Computed values

Q: What does TPSS give for MoP in P63/mmc (remark: doubtful: it includes the strain energy of another functional's geometry)?
A: The total energy with respect to the WC structure type is 705.0 meV atom⁻¹.